With r2SCAN, we obtain for Sr2ZrNbO6 [Fm-3m] a N(E) within ~0.2 eV of EF of 0.214 states/eV per atom.

With r2SCAN, we obtain for Pb2In4RhLa2 [I4/mmm, No. 139] (with the lattice vectors of La2RhIn4Ge2) a N(E) within ~0.2 eV of EF of 0.341 states/eV per atom, a Voigt–Reuss–Hill shear modulus of 39.33 GPa, a Young's modulus (Voigt–Reuss–Hill average) of 104.7 GPa, an elastic constant C11 of 167.7 GPa, an elastic constant C12 of 75.21 GPa and an elastic constant C13 of 63.57 GPa.

With PBEsol, we obtain for MoBaSe3 [Pm-3m, No. 221] a N(E) within ~0.2 eV of EF of 0.690 states/eV per atom.

With PBEsol, we obtain for Sn2PdCa [Cmcm, No. 63] a N(E) within ~0.2 eV of EF of 0.406 states/eV per atom.

With PBEsol, we obtain for Bi2InAu2Ag [P-4m2, No. 115] a N(E) within ~0.2 eV of EF of 0.399 states/eV per atom.

Calculations on Ru2LaAsP [I4mm, No. 107] with LDA+U+SOC yield a N(E) within ~0.2 eV of EF of 0.519 states/eV per atom.

Calculations on In2CaSb [P4/mmm, No. 123] (at 3 GPa) with r2SCAN yield a N(E) within ~0.2 eV of EF of 0.401 states/eV per atom.

With r2SCAN, we obtain for ZnCoRhTa [I-4m2, No. 119] a N(E) within ~0.2 eV of EF of 0.340 states/eV per atom and a mean carrier speed at the Fermi energy of 5.489 10⁵ m/s.

With r2SCAN+rVV10, we obtain for Zr2Ir2InAl [P-6m2] a N(E) within ~0.2 eV of EF of 0.606 states/eV per atom.

Calculations on Pt7W [Fm-3m, No. 225] with r2SCAN yield a N(E) within ~0.2 eV of EF of 1.203 states/eV per atom, a Voigt–Reuss–Hill shear modulus of 76.70 GPa, a Young's modulus (Voigt–Reuss–Hill average) of 211.3 GPa, an elastic constant C11 of 360.6 GPa, an elastic constant C12 of 249.7 GPa and an elastic constant C44 of 95.32 GPa.

With optPBE-vdW, we obtain for TiSb3P [Pm] a N(E) within ~0.2 eV of EF of 0.650 states/eV per atom.

With PBEsol, we obtain for PbHg2S3 [P-3m1, No. 164] a N(E) within ~0.2 eV of EF of 0.135 states/eV per atom.

Calculations on AuHf4GeC2 [P-6m2, No. 187] (+1.5% biaxial strain parallel to (0001)) with MVS yield a N(E) within ~0.2 eV of EF of 0.418 states/eV per atom.

With HSEsol, we obtain for Pt4S [P-42_1c, No. 114] (at 10 GPa) a N(E) within ~0.2 eV of EF of 0.253 states/eV per atom.

Calculations on VRu2MoN4 [P3m1] with BLYP yield a N(E) within ~0.2 eV of EF of 0.688 states/eV per atom.

With r2SCAN, we obtain for GaZnNiRh [F-43m, No. 216] (+1.2% biaxial strain parallel to (110)) a N(E) within ~0.2 eV of EF of 0.480 states/eV per atom, a mean carrier speed at the Fermi energy of 4.685 10⁵ m/s, a strain energy per atom of 2.880 meV atom⁻¹ and a half-trace of the in-plane stress tensor (compression negative) of 3.031 GPa.

Calculations on NbCu3Al [Cmcm] (+0.75% uniaxial strain along [001]) with r2SCAN+SOC yield a N(E) within ~0.2 eV of EF of 0.438 states/eV per atom.

With r2SCAN, we obtain for ordered Hf0.5Ti0.5VN2 [Pmm2, No. 25] (uniaxial strain ε = -1.6% along [001]) a N(E) within ~0.2 eV of EF of 0.596 states/eV per atom, a strain energy per atom of 3.405 meV atom⁻¹ and a uniaxial stress σ (positive in tension) of -6.973 GPa.

Calculations on V3B4 [Immm] (+3% uniaxial strain along [001]) with optB88-vdW yield a N(E) within ~0.2 eV of EF of 0.434 states/eV per atom.

With PBEsol, we obtain for Ni3Te4 [R-3m, No. 166] (at 15 GPa) a N(E) within ~0.2 eV of EF of 0.603 states/eV per atom.

With PBEsol, we obtain for Ni3V [P6_3/mmc, No. 194] (with the lattice vectors of VCu3) a N(E) within ~0.2 eV of EF of 1.191 states/eV per atom and a highest spin moment of any atom of 0.133 μB.

With r2SCAN+D4, we obtain for GaZn3Au4Ba2 [P-4m2, No. 115] a N(E) within ~0.2 eV of EF of 0.412 states/eV per atom.

With r2SCAN+rVV10, we obtain for AuSnBi [R-3m] a N(E) within ~0.2 eV of EF of 0.353 states/eV per atom and an energy difference ΔE with respect to the I4mm phase of -26.95 meV atom⁻¹.

Calculations on BiSnNi [R-3m, No. 166] with HSE06+D3(BJ) yield a N(E) within ~0.2 eV of EF of 0.269 states/eV per atom.

With r2SCAN, we obtain for Ga4Zr3 [Immm, No. 71] (+0.5% biaxial strain parallel to (001)) a N(E) within ~0.2 eV of EF of 0.420 states/eV per atom, a strain energy per atom of 0.665 meV atom⁻¹ and a half-trace of the in-plane stress tensor (compression negative) of 1.278 GPa.

Calculations on Ru2N [I41/amd] with LDA yield a N(E) within ~0.2 eV of EF of 1.186 states/eV per atom.

Calculations on InCoMn [I4mm, No. 107] with HSE06 yield a N(E) within ~0.2 eV of EF of 0.215 states/eV per atom, a spin polarisation in the vicinity of the Fermi level of 9.88 % and a highest spin moment of any atom of 3.860 μB.

With rev-vdW-DF2, we obtain for CoMn2S2O4 [Cm, No. 8] (+1.6% [010] uniaxial strain, lateral dimensions fixed) a N(E) within ~0.2 eV of EF of 0.393 states/eV per atom, a spin polarisation in the vicinity of the Fermi level of 72.90 % and a highest spin moment of any atom of 2.785 μB.

With r2SCAN-L, we obtain for NiMn4Ta5 [P4/mmm, No. 123] a N(E) within ~0.2 eV of EF of 0.592 states/eV per atom.

Calculations on Co3Ti3Ge2Si [P-62m, No. 189] (uniaxial strain ε = -3% along [11-20]) with SCAN yield a N(E) within ~0.2 eV of EF of 0.609 states/eV per atom, a spin polarisation in the vicinity of the Fermi level of 10.14 % and a highest spin moment of any atom of 0.432 μB.

Calculations on In2GaP3 [Immm] (on the lattice of In2GaAs3) with LDA yield a N(E) within ~0.2 eV of EF of 0.633 states/eV per atom.

Calculations on Al5RuCu4 [P4/mmm, No. 123] with r2SCAN yield a N(E) within ~0.2 eV of EF of 0.193 states/eV per atom, a Voigt–Reuss–Hill shear modulus of 73.38 GPa, a Young's modulus (Voigt–Reuss–Hill average) of 189.0 GPa, an elastic constant C11 of 209.8 GPa, an elastic constant C12 of 123.5 GPa and an elastic constant C13 of 111.0 GPa.